Simulation summary

At the PBEsol on rescaled r2SCAN geometries level, a free-standing (110) nanofilm (thickness 4.03 nm) of cubic AlOs [Pm-3m] (19 atomic layers, 300 K, current along [1-10]) (remark: not checked against measurements) shows a ballistic electrical conductance per unit transverse length of 47.9 G₀/nm, a conductance per unit cross-section in the ballistic limit of 0.923 ×10¹⁵ S/m², a ballistic conductance per unit area relative to bulk of 0.673 and a σ/σ_bulk in the constant relaxation time approximation with τ = τ_bulk of 0.532.
According to PBEsol + non-self-consistent spin-orbit coupling on rescaled r2SCAN geometries, a free-standing (100) nanofilm (thickness 1.03 nm) of cubic osmium monosilicide (OsSi) [Pm-3m] (7 atomic layers, both faces Si-terminated, 300 K, current along [010]) (remark: not checked against measurements; functionals differ widely on its moments) has a Sharvin conductance per width GSh/W at a Fermi-level offset of -0.2 eV of 10.1 G₀/nm, a Sharvin conductance per width GSh/W at a Fermi-level offset of -0.1 eV of 10.4 G₀/nm, a Sharvin conductance per width GSh/W at a Fermi-level offset of +0.1 eV of 11.6 G₀/nm and a Sharvin conductance per width GSh/W at a Fermi-level offset of +0.2 eV of 10.6 G₀/nm.
At the r2SCAN meta-GGA level, a free-standing (001) nanofilm (thickness 1.11 nm) of orthorhombic nickel monosilicide (NiSi) [Pnma] (16 atomic layers, both faces Si-terminated and cut 0.59 Å above the next Ni layer, with 5.9 N atoms/nm² adsorbed in an ordered layer on the top face, 300 K, current along [010]) (remark: not checked against measurements) shows a Sharvin conductance per width GSh/W at a Fermi-level offset of -0.2 eV of 8.80 G₀/nm, a Sharvin conductance per width GSh/W at a Fermi-level offset of -0.1 eV of 8.85 G₀/nm, a Sharvin conductance per width GSh/W at a Fermi-level offset of +0.1 eV of 8.36 G₀/nm and a Sharvin conductance per width GSh/W at a Fermi-level offset of +0.2 eV of 7.31 G₀/nm.
According to RPBE on rescaled r2SCAN geometries, a free-standing (111) nanofilm (thickness 0.71 nm) of cubic gold (Au) [Fm-3m] (3 atomic layers, with 6.8 N atoms/nm² adsorbed in an ordered layer on the top face, 300 K, current along [10-1]) (remark: not checked against measurements) has a ballistic electrical conductance per unit transverse length of 4.43 G₀/nm, a conductance per unit cross-section in the ballistic limit of 0.472 ×10¹⁵ S/m², a ballistic conductance per unit area relative to bulk of 0.540, a σ/σ_bulk in the constant relaxation time approximation with τ = τ_bulk of 0.294 and a ballistic conductance normalised by that of the bare film for the same transport direction of 0.507.
According to RPBE on rescaled r2SCAN geometries, a free-standing (112) nanofilm (thickness 3.04 nm) of tetragonal tantalum phosphide (TaP) [I4_1md] (28 atomic layers, unlike faces with the top one Ta-terminated, 300 K, current along [11-1]) (remark: not checked against measurements; functionals differ widely on its moments) has a Sharvin conductance per width GSh/W at a Fermi-level offset of -0.2 eV of 4.07 G₀/nm, a Sharvin conductance per width GSh/W at a Fermi-level offset of -0.1 eV of 4.17 G₀/nm, a Sharvin conductance per width GSh/W at a Fermi-level offset of +0.1 eV of 4.19 G₀/nm and a Sharvin conductance per width GSh/W at a Fermi-level offset of +0.2 eV of 5.13 G₀/nm.
According to PBEsol on rescaled r2SCAN geometries, a free-standing 1.34 nm thick (001) film of Cu3Al [Pmmn] (with the a axis shorter than b, 12 atomic layers, both faces Al/Cu-terminated and cut 0.77 Å above the next Cu layer, 300 K, current along [010]) (remark: not checked against measurements) has a Sharvin conductance per width GSh/W at a Fermi-level offset of -0.2 eV of 13.5 G₀/nm, a Sharvin conductance per width GSh/W at a Fermi-level offset of -0.1 eV of 12.6 G₀/nm, a Sharvin conductance per width GSh/W at a Fermi-level offset of +0.1 eV of 14.1 G₀/nm and a Sharvin conductance per width GSh/W at a Fermi-level offset of +0.2 eV of 14.4 G₀/nm.
At the RPBE on rescaled r2SCAN geometries level, a free-standing (11-20) nanofilm (thickness 0.84 nm) of trigonal Al3Pd2 [P-3m1] (4 atomic layers, 300 K, current along [1-100]) (remark: not checked against measurements) shows a Sharvin conductance per width GSh/W at a Fermi-level offset of -0.2 eV of 6.84 G₀/nm, a Sharvin conductance per width GSh/W at a Fermi-level offset of -0.1 eV of 6.64 G₀/nm, a Sharvin conductance per width GSh/W at a Fermi-level offset of +0.1 eV of 6.75 G₀/nm and a Sharvin conductance per width GSh/W at a Fermi-level offset of +0.2 eV of 6.73 G₀/nm.
At the r2SCAN meta-GGA level, a free-standing (111) nanofilm (thickness 1.07 nm) of cubic AlSc [Pm-3m] (11 atomic layers, both faces Al-terminated, 300 K, current along [10-1]) (remark: not checked against measurements) shows a ballistic electrical conductance per unit transverse length of 4.85 G₀/nm, a conductance per unit cross-section in the ballistic limit of 0.351 ×10¹⁵ S/m², a ballistic conductance per unit area relative to bulk of 0.907 and a σ/σ_bulk in the constant relaxation time approximation with τ = τ_bulk of 0.515.
According to PBEsol + non-self-consistent spin-orbit coupling on rescaled r2SCAN geometries, a free-standing (10-11) nanofilm (thickness 1.13 nm) of hexagonal tantalum disilicide (TaSi2) [P6_222] (29 atomic layers, both faces Si-terminated and cut 0.67 Å above the next Si layer, 300 K, current along [1-210]) (remark: not checked against measurements) has a Sharvin conductance per width GSh/W at a Fermi-level offset of -0.2 eV of 4.14 G₀/nm, a Sharvin conductance per width GSh/W at a Fermi-level offset of -0.1 eV of 3.54 G₀/nm, a Sharvin conductance per width GSh/W at a Fermi-level offset of +0.1 eV of 2.78 G₀/nm and a Sharvin conductance per width GSh/W at a Fermi-level offset of +0.2 eV of 2.15 G₀/nm.
At the PBEsol + non-self-consistent spin-orbit coupling on rescaled r2SCAN geometries level, a free-standing (0001) nanofilm (thickness 1.47 nm) of trigonal ditantalum nitride (Ta2N) [P-3m1] (9 atomic layers, both faces Ta-terminated and cut 1.26 Å above the next N layer, 300 K, current along [1-100]) (remark: not checked against measurements) shows a Sharvin conductance per width GSh/W at a Fermi-level offset of -0.2 eV of 11.5 G₀/nm, a Sharvin conductance per width GSh/W at a Fermi-level offset of -0.1 eV of 10.6 G₀/nm, a Sharvin conductance per width GSh/W at a Fermi-level offset of +0.1 eV of 8.37 G₀/nm and a Sharvin conductance per width GSh/W at a Fermi-level offset of +0.2 eV of 9.92 G₀/nm.
According to RPBE on rescaled PBEsol geometries, a free-standing (111) nanofilm (thickness 0.2 nm) of cubic nickel (Ni) [Fm-3m] (1 atomic layer, 300 K, current along [1-21]) (remark: not checked against measurements) has a ballistic electrical conductance per unit transverse length of 6.88 G₀/nm, a conductance per unit cross-section in the ballistic limit of 2.60 ×10¹⁵ S/m², a ballistic conductance per unit area relative to bulk of 1.50, a σ/σ_bulk in the constant relaxation time approximation with τ = τ_bulk of 2.09 and a percentage of ballistic conductance carried by majority-spin electrons of 22 %.
At the PBEsol on rescaled r2SCAN geometries level, a free-standing (111) nanofilm (thickness 0.71 nm) of cubic silver (Ag) [Fm-3m] (3 atomic layers, with 6.9 F atoms/nm² adsorbed in an ordered layer on the top face, 300 K, current along [1-21]) (remark: not checked against measurements) shows a Sharvin conductance per width GSh/W at a Fermi-level offset of -0.2 eV of 6.69 G₀/nm, a Sharvin conductance per width GSh/W at a Fermi-level offset of -0.1 eV of 6.74 G₀/nm, a Sharvin conductance per width GSh/W at a Fermi-level offset of +0.1 eV of 6.37 G₀/nm and a Sharvin conductance per width GSh/W at a Fermi-level offset of +0.2 eV of 6.71 G₀/nm.
At the RPBE on rescaled r2SCAN geometries level, a free-standing (10-10) nanofilm (thickness 1.17 nm) of hexagonal ruthenium (Ru) [P6_3/mmc] (10 atomic layers, both faces Ru-terminated and cut 0.78 Å above the next layer, with 8.7 F atoms/nm² adsorbed in an ordered layer on the top face, 300 K, current along [1-210]) (remark: not checked against measurements; functionals differ widely on its moments) shows a ballistic electrical conductance per unit transverse length of 18.6 G₀/nm, a conductance per unit cross-section in the ballistic limit of 1.21 ×10¹⁵ S/m², a ballistic conductance per unit area relative to bulk of 0.847, a σ/σ_bulk in the constant relaxation time approximation with τ = τ_bulk of 0.574, a percentage of ballistic conductance carried by majority-spin electrons of 51 % and a ballistic conductance normalised by that of the bare film for the same transport direction of 0.908.
At the r2SCAN meta-GGA level, a free-standing (0001) nanofilm (thickness 2.23 nm) of hexagonal rhenium (Re) [P6_3/mmc] (10 atomic layers, 300 K, current along [11-20]) (remark: not checked against measurements) shows a ballistic electrical conductance per unit transverse length of 29.6 G₀/nm, a conductance per unit cross-section in the ballistic limit of 1.03 ×10¹⁵ S/m², a ballistic conductance per unit area relative to bulk of 0.926 and a σ/σ_bulk in the constant relaxation time approximation with τ = τ_bulk of 0.923.
At the PBEsol on rescaled r2SCAN geometries level, a free-standing (111) nanofilm (thickness 3.95 nm) of cubic rhodium (Rh) [Fm-3m] (18 atomic layers, 300 K, current along [10-1]) (remark: not checked against measurements; functionals differ widely on its moments) shows a ballistic electrical conductance per unit transverse length of 94.2 G₀/nm, a conductance per unit cross-section in the ballistic limit of 1.86 ×10¹⁵ S/m², a ballistic conductance per unit area relative to bulk of 0.799 and a σ/σ_bulk in the constant relaxation time approximation with τ = τ_bulk of 0.667.
At the PBEsol + non-self-consistent spin-orbit coupling on rescaled r2SCAN geometries level, a free-standing (112) nanofilm (thickness 0.47 nm) of tetragonal Al3Hf [I4/mmm] (D022 structure, 2 atomic layers, 300 K, current along [11-1]) (remark: not checked against measurements) shows a Sharvin conductance per width GSh/W at a Fermi-level offset of -0.2 eV of 2.88 G₀/nm, a Sharvin conductance per width GSh/W at a Fermi-level offset of -0.1 eV of 2.38 G₀/nm, a Sharvin conductance per width GSh/W at a Fermi-level offset of +0.1 eV of 2.49 G₀/nm and a Sharvin conductance per width GSh/W at a Fermi-level offset of +0.2 eV of 2.67 G₀/nm.